bare Ge(111), with adatoms and rest atoms (2×2), etch step SF4(g) → F (on 1 Ge) + SF3 (on 1 Ge) (SF4 breaking its S-F bond), computational cell spanning 1.66 nm² in the surface plane
functional: transition-state theory on HSE06-D3(BJ)//r²SCAN+rVV10
remark: not checked against measurements
log₁₀[r(1 Torr, 25 °C)/s⁻¹] for reaction from the gas phase (r per free site): 4.1
log₁₀[r(1 Torr, 250 °C)/s⁻¹] for reaction from the gas phase (r per free site): 2.9
log₁₀[r(1 Torr, 600 °C)/s⁻¹] for reaction from the gas phase (r per free site): 2.4
log10 of the forward rate constant (s⁻¹) at 25 °C, starting from the adsorbed reactant: 9.9
log10 of the forward rate constant (s⁻¹) at 250 °C, starting from the adsorbed reactant: 10.9
log10 of the forward rate constant (s⁻¹) at 600 °C, starting from the adsorbed reactant: 11.5

noncrystalline SiO2 surface with 4.1 OH per 100 Å², etch step (*O)3SiF + HBr(g) → (*O)2SiBrF + *OH (HBr breaking the Si-O back bond), Si center, neighbors before reaction F (1.58 Å), O (1.60 Å), O (1.61 Å) and O (1.63 Å), scission of the 1.63 Å bond, 1.45 nm² cell
functional: transition-state theory on RPBE//r²SCAN+rVV10
remark: r2SCAN+rVV10 missed its lab check on barriers; one patch of a glass that a learned potential made; one site of one small amorphous model; the reference surface relaxed to a lower form; the surface is metastable, as it has a lower form
log₁₀[r(1 Torr, 25 °C)/s⁻¹] for reaction from the gas phase (r per free site): -22.2
log₁₀[r(1 Torr, 250 °C)/s⁻¹] for reaction from the gas phase (r per free site): -11.6
log₁₀[r(1 Torr, 600 °C)/s⁻¹] for reaction from the gas phase (r per free site): -5.9

amorphous Si3N4 slab bearing 4.3 NH2 and 4.3 NH per square nanometer of surface, etch step (*N)2(*NH)Si(OH) + H2O(g) → (*N)(*NH)Si(OH)2 + *NH (H2O breaking the Si-N back bond (to *N), with a neighbouring group of the surface as the proton's relay), Si center, neighbors before reaction O (1.64 Å), N (1.71 Å), N (1.79 Å) and N (1.86 Å), scission of the 1.86 Å bond, 1.16 nm² cell
functional: transition-state theory on HSE06-D3(BJ)//r²SCAN+rVV10
remark: r2SCAN+rVV10 missed its lab check on barriers; a higher saddle may lie on the way; a lower path may exist; its edge-sharing tetrahedra may be unusually reactive; one patch of a glass that a learned potential made; one site of one small amorphous model; the surface is metastable, as it has a lower form
log₁₀[r(1 Torr, 250 °C)/s⁻¹] for reaction from the gas phase (r per free site): -9.0
log₁₀[r(1 Torr, 600 °C)/s⁻¹] for reaction from the gas phase (r per free site): -4.8
log10 of the forward rate constant (s⁻¹) at 25 °C, starting from the adsorbed reactant: -16.9
log10 of the forward rate constant (s⁻¹) at 250 °C, starting from the adsorbed reactant: -4.8
log10 of the forward rate constant (s⁻¹) at 600 °C, starting from the adsorbed reactant: 1.7

otherwise H-covered Si(110), reaction SiH3CH3(g) → SiH2CH3* + H* (dissociative adsorption) at two top atoms that face each other across a trough (bare Si and bare Si), 1.25 nm² cell
functional: transition-state theory on RPBE//r²SCAN+rVV10
remark: r2SCAN+rVV10 missed its lab check on barriers
log10 of the gas-surface reaction rate in s⁻¹ per free site at a reactant gas pressure of 1 Torr and 400 °C: -0.8
log10 of the gas-surface reaction rate in s⁻¹ per free site at a reactant gas pressure of 1 Torr and 600 °C: -0.2
log10 of the gas-surface reaction rate in s⁻¹ per free site at a reactant gas pressure of 1 Torr and 800 °C: 0.2
log10 of the gas-surface reaction rate in s⁻¹ per free site at a reactant gas pressure of 1 Torr and 1000 °C: 0.6